DFT results

[HSE] O vacancy with 2 N in place of 2 O beside it near the interface of amorphous Al2O3 on amorphous InGaZnO4, depth in a-InGaZnO4 = 1.5 Å, relative to interface 1 (remark: one site in one model; this method missed its lab check): isotropic N-14 hyperfine coupling of the atom with the most spin (charge state +3) = 29.0 MHz